Calculated properties

With GGA-PBEsol, we obtain for SnGeSiS6 in P2, #3 a me* of 0.22 mₑ.

With PBEsol+D3, we obtain for Mg3H4O5 in P-3m1 a me* of 0.41 mₑ.

As measured, GaP0.25As0.75 (alloy, F-43m) has an electron mass of 0.15 m_e (5.7e+18 carriers per cm³, 300 K, n-type, reflectivity and Faraday rotation). With GGA-PBEsol, we obtain for Ga4As3P in Cm, #8 (biaxially strained by -3% in the (001) plane) a me* of 0.15 mₑ.

With PBE+D3(BJ), we obtain for Mo2S3Se in P3m1 a me* of 0.57 mₑ.

As measured, BaTiO3 (P4mm) has an electron mass of 6.5 m_e. With WC, we obtain for rhombohedral BaTiO3 in R3m a me* of 0.99 mₑ.

With PBE+U, we obtain for InVO4 in I4_1/a, #88 a me* of 1.11 mₑ.

With GGA-PBE, we obtain for LaYSc2O6 in P4/mmm, #123 a me* of 0.63 mₑ.

With GGA-PBEsol, we obtain for Ba2ZrTiO6 in P4/mmm (remark: doubtful) a me* of 0.67 mₑ.

Calculations on calcite-type LuBO3 (+2% biaxial strain parallel to (0001), zero out-of-plane strain) with GGA-PBEsol yield a me* of 0.45 mₑ.

Calculations on MgPb3O4 in I4mm, #107 (biaxially strained by +2.25% in the (001) plane) with rev-vdW-DF2 yield a me* of 0.47 mₑ.

With DFT-LDA, we obtain for Ga5AlP6 in P3m1, #156 (remark: doubtful) a me* of 0.31 mₑ.

With GGA-PBEsol, we obtain for Ga6AlP3As4 in R3m, #160 a me* of 0.15 mₑ.

With DFT-LDA, we obtain for a sheet of AlSe (+1.5% uniaxial strain along a shortest lattice vector, other dimensions held) a me* of 0.34 mₑ.

Calculations on ScAlSi2O7 in C2 (-0.75% biaxial strain in the (100) plane) with GGA-PBE yield a me* of 1.82 mₑ.

Calculations on IrPS in Pmn2_1, #31 with GGA-PBEsol yield a me* of 0.44 mₑ.

Calculations on Ge8SSe3Te4 in Pm, #6 (+1.6% strain applied along the [010] axis) with rev-vdW-DF2 yield a me* of 0.33 mₑ.

Calculations on HgGaSeTe in C2 with AM05 yield a me* of 0.53 mₑ.

In the lab, PbS (Fm-3m) at ambient pressure shows an electron mass of 0.1 m_e. With GGA-PBE, we obtain for rock salt PbS (under 2 GPa) a me* of 0.14 mₑ.

With GGA-PBE, we obtain for Y2GeSiO7 in Cm, #8 (+1% biaxial strain parallel to (010), zero out-of-plane strain) a me* of 0.48 mₑ.

Calculations on ZnTlGaO4 in R3m, #160 (-1% strain applied along the [11-20] axis) with vdW-DF-cx yield a me* of 0.11 mₑ.

Calculations on HfZrO4 in P-4m2, #115 with vdW-DF yield a me* of 0.83 mₑ.

With GGA-PBEsol, we obtain for TiGe3O6 in P4/mmm a me* of 0.27 mₑ.

Calculations on ZnAl2O4 spinel (biaxially strained by -1.2% in the (001) plane) with PBEsol+U yield a me* of 0.36 mₑ.

Calculations on YSc2Al2N5 in R3m with r²SCAN yield a me* of 0.34 mₑ.

With GGA-PBEsol, we obtain for Sc2InAl2N5 in C2/m, #12 (biaxially strained by -0.5% in the (010) plane) a me* of 0.56 mₑ.

Calculations on Ga6P5As in P-4m2, #115 (+1% strain applied along the [100] axis) with GLLB-SC yield a me* of 0.32 mₑ.

Calculations on W2SSe3 in P3m1, #156 (-0.5% strain applied along the [1-100] axis) with PBE+D3(BJ) (remark: doubtful) yield a me* of 0.46 mₑ.

With optB86b-vdW, we obtain for a sheet of PbPS3 a me* of 0.74 mₑ.

With GGA-PBE, we obtain for HfSi5C6 in P3m1, #156 a me* of 1.31 mₑ.

Calculations on HfZrGe2O8 in I-4, #82 with PBEsol+U yield a me* of 0.78 mₑ.

With DFT-LDA, we obtain for ScTaO4 in Pmn2_1, #31 a me* of 0.86 mₑ.

Calculations on Mg2HgZnTe4 in Cm, #8 with GGA-PBEsol yield a me* of 0.10 mₑ.